r2SCAN+rVV10 run on BaCa2Te3 [P-3m1], (10-10) surface, ending in Ca (out of CaTe) over Te (out of CaTe) and BaTe finished: vertical relaxation of surface calcium (negative towards the centre of the slab) = -0.76 angstrom
r2SCAN with HSE06 band edges run on BaInGaF6 [P3m1, no. 156], Ba_{In}, in the growth that favours it most finished: defect formation energy at the valence band maximum (q = +1) = -1.66 eV, defect formation energy at the valence band maximum (q = 0) = 1.57 eV, defect formation energy at the valence band maximum (q = -1) = 4.94 eV
r2SCAN meta-GGA run on (0 0 1) NbIr surface [P4/mmm, no. 123], terminated by a half layer of Ir over Nb finished: E_vac − EF = 4.41 eV
r2SCAN meta-GGA run on (0001) Gd6MoO12 surface [R-3, no. 148], terminated by 3 O over 3 O and 3 Gd finished: vertical relaxation of surface oxygen (negative towards the centre of the slab) = -0.11 angstrom
r2SCAN meta-GGA run on β-CaAlF5 finished: minimum Al–F interatomic distance = 1.75 angstrom, minimum Ca–F interatomic distance = 2.20 angstrom
DD-RSH-CAM run on BaS2 [C2/c, no. 15], As_{S} finished: (0/+) charge transition level above the VBM = 1.21 eV, (0/+) charge transition level below the CBM = 2.26 eV, (-/0) charge transition level above the VBM = 2.03 eV, (-/0) charge transition level below the CBM = 1.44 eV
HSE06 hybrid DFT run on monoclinic ZrO2, (Y_{Zr} + Si_{Zr}) complex (remark: some electrons of Si_Zr–Y_Zr(-3) may be the host's own) finished: metastable (3-/2-) charge transition level above the VBM = 5.03 eV, metastable (3-/2-) charge transition level below the CBM = 0.18 eV
r2SCAN+rVV10 run on ZnN2H4Te [P21] finished: layer exfoliation energy = 25.3 meV/Å², exfoliation energy per atom = 45 meV/atom, monolayer ionization potential = 3.04 eV, electron affinity (EA) of a single layer = 0.61 eV